Computed values

r²SCAN with spin–orbit coupling gives holes in KSnSb (space group No. 186) (remark: The undoped crystal's own electrons and holes change the coefficient by 10 μV/K or more up to 10¹⁸ per cm³ at 600 K and up to 10¹⁹ at 900 K, and the second set's often at heavier doping and lower temperature too. Those values, of which some even have their sign reversed, hang on the gap, and on giving electrons and holes the same relaxation time. r2SCAN usually makes a gap too narrow. HSE06 gives these bands a gap of 0.64 eV) a Seebeck coefficient α for a doping density of 1e+18/cm³ at 900 K of -66 μV/K, a Seebeck coefficient α for a doping density of 1e+19/cm³ at 900 K of 236 μV/K and a Seebeck coefficient α for a doping density of 1e+20/cm³ at 900 K of 163 μV/K.